Calculated properties

[DD-r2SCANH with spin-orbit coupling] InTa7O19 (P-6c2): computed Eg = 4.2 eV
[HSE06] Ag2CrO2 (P-3m1): computed Eg = 0.0 eV
[G0W0 with spin-orbit coupling] AgMg2GaSe4 (I-42m): computed Eg = 2.9 eV
[r2SCANh] Ba3ZnTiWO9 (P3m1): computed Eg = 4.1 eV
[r2SCAN] ordered Mg0.5Hg0.25Zn0.25Se (I-42m): computed Eg = 1.6 eV
[an optimally tuned hybrid with spin-orbit coupling] InBrF2 (C2/m): computed Eg = 6.1 eV
[r2SCAN] NaSrCu (P-3m1): computed Eg = 0.0 eV
[r2SCAN] NaNdO2 (I41/amd) (remark: 4f levels left out): computed Eg = 4.1 eV